First-principles data

According to r²SCAN + one-dimensional multiphonon theory with HSE06 coupling, a $\mathrm{Sn_{Ga}}$-$\mathrm{Mn_{Ga}}$ pair in hexagonal gallium(III) nitride (net spin 3 μB at charge +2 and 4 μB at charge +1) (remark: the pair isn't bound at some charges; such values missed their lab check badly, and real capture can be far faster) has a direct multiphonon capture cross-section at 300 K (hole capture at charge +1) of 1e-16 cm².
According to DD-r²SCAN + one-dimensional multiphonon theory with HSE06 coupling, $\mathrm{W_{i}}$ in monoclinic hafnium dioxide (space group P2$_1$/c, No. 14) (net spin 0 μB at charge 0 and 1 μB at charge -1) (remark: the spin is unsure; a lower electronic state was found; from an extrapolated curve; such values missed their lab check badly, and real capture can be far faster) has a direct multiphonon capture cross-section at 300 K (electron capture at charge 0) of 1.1e-15 cm².
According to HSE06 + one-dimensional multiphonon theory, Cu on Zn's site in zinc-blende ZnSe (space group F-43m) (net spin 1 μB at charge 0 and 0 μB at charge -1) (remark: from an extrapolated curve; other routes probably dominate; such values missed their lab check badly, and real capture can be far faster) has a direct multiphonon capture cross-section at 300 K (hole capture at charge -1) of 4.1e-17 cm², a direct multiphonon capture cross-section at 150 K (hole capture at charge -1) of 1.3e-18 cm², a direct multiphonon capture cross-section at 450 K (hole capture at charge -1) of 3.1e-16 cm², a direct multiphonon capture coefficient at 300 K (hole capture at charge -1) of 5e-10 cm³/s and an activation energy of the capture cross-section near 300 K (hole capture at charge -1) of 0.14 eV.
According to HISS + one-dimensional multiphonon theory with HSE06 coupling, $\mathrm{Cu_{La}}$ in hexagonal lanthanum(III) oxide (net spin 1 μB at charge -1 and 0 μB at charge -2) (remark: it has rearranged away from the named sites; one vibration describes it poorly; the host also self-traps holes; other routes probably dominate; depends on where the coupling is taken; such values missed their lab check badly, and real capture can be far faster) has a direct multiphonon capture cross-section at 300 K (hole capture at charge -2) of 1.8e-18 cm².
According to HSE06 + one-dimensional multiphonon theory, Zn on B's site in BN (space group F-43m) (net spin 1 μB at charge 0 and 0 μB at charge -1) (remark: from an extrapolated curve; near or past the s-wave limit, so it only shows fast capture; such values missed their lab check badly, and real capture can be far faster) has a direct multiphonon capture cross-section at 300 K (hole capture at charge -1) of 3.3e-14 cm², a direct multiphonon capture cross-section at 150 K (hole capture at charge -1) of 6.4e-14 cm², a direct multiphonon capture cross-section at 450 K (hole capture at charge -1) of 2.4e-14 cm², a direct multiphonon capture coefficient at 300 K (hole capture at charge -1) of 3.8e-07 cm³/s and an activation energy of the capture cross-section near 300 K (hole capture at charge -1) of -0.02 eV.
According to HISS + one-dimensional multiphonon theory with HSE06 coupling, Al on Si's site next to interstitial H in beta-Si3N4 (space group P63/m) (net spin 0 μB at charge 0 and 1 μB at charge -1, in a metastable form at charge -1) (remark: one charge is never the lowest (negative U); from an extrapolated curve; such values missed their lab check badly, and real capture can be far faster) has a direct multiphonon capture cross-section at 300 K (electron capture at charge 0) of 1.7e-18 cm².
According to HSE06 + one-dimensional multiphonon theory, Li on Ga's site next to a vacancy of O in beta-Ga2O3 (space group C2/m) (on the Ga site with 6 O neighbours at a mean 2.00 Å and the O site with 3 Ga neighbours at a mean 1.87 Å, net spin 1 μB at charge -1 and 0 μB at charge -2, in a metastable form at charge -1) (remark: one charge is never the lowest (negative U); the host also self-traps holes; from an extrapolated curve; other routes probably dominate; such values missed their lab check badly, and real capture can be far faster) has a direct multiphonon capture cross-section at 300 K (hole capture at charge -2) of 4.5e-18 cm², a direct multiphonon capture cross-section at 150 K (hole capture at charge -2) of 1.8e-18 cm², a direct multiphonon capture cross-section at 450 K (hole capture at charge -2) of 1.6e-17 cm², a direct multiphonon capture coefficient at 300 K (hole capture at charge -2) of 2.7e-11 cm³/s and an activation energy of the capture cross-section near 300 K (hole capture at charge -2) of 0.07 eV.
According to DD-r²SCAN + one-dimensional multiphonon theory with HSE06 coupling, $\mathrm{Tc_{Al}}$ in alpha-aluminium oxide (space group R$\bar{3}$c, No. 167) (net spin 2 μB at charge +2 and 3 μB at charge +1) (remark: such values missed their lab check badly, and real capture can be far faster) has a direct multiphonon capture cross-section at 300 K (hole capture at charge +1) of 9.3e-19 cm².